Calculated properties

Calculations on near-interface regular Si–O bond, a-HfO2 on a-SiO2 (1.3 Å into the amorphous SiO2 from interface 1, total charge 0, reaction: among the atoms of Si-O + HCl, a step that breaks Cl-H and forms O-H and Si-Cl) with r2SCAN (remark: one path at one site in one model; a more direct path may be much lower; more than one step, with one saddle converged; not checked against measurements) yield a ΔETS vs. neutral site + HCl(g) of 3.17 eV.